1. KCo2Se3 (Cmcm): r2SCAN density 4.38 g/cm³, energy above competing phases 44 meV/atom, cohesive energy 3.56 eV/atom, states at Fermi level 0.18 per eV per atom
2. Cd2MgTe4Zn (I-4): HSE06+D3 net magnetic moment 0.00 μB/atom
3. Nb5Cu4Si4 (I4/m): r2SCAN bulk modulus 194 GPa
4. C15 Ir2Y: the RPA on a reaction (on r²SCAN's orbitals) energy to give off solid Y by the RPA 2.41 eV per Y atom
5. AlCNSi (Pca21): r2SCAN net magnetic moment 0.00 μB/atom
6. Ca5Ga6O14 (Cmc21): G0W0 from r²SCAN, before the exciton computed band gap by G0W0, before the exciton 5.82 eV
7. MnO3V-II: r²SCAN+U computed least direct gap 0.42 eV
8. CsMnSe3Y (011) surface (Cmcm): r2SCAN surface energy 0.42 J/m2